First-principles data

rev-vdW-DF2//r²SCAN+rVV10 predicts that the removal of one surface atom as SiF4(g) on H-passivated Si(111) (one H per top Si atom) in which 7.8 H/nm² have been swapped for F (cell area 1.15 nm²) (remark: not checked against measurements; an upper bound) has a lowest removal energy found among the sites, with any ligands supplied by the surface of 4.44 eV.